Li2ZrF6 (P-31m); r2SCAN; formation energy from the elements -3.7 eV/atom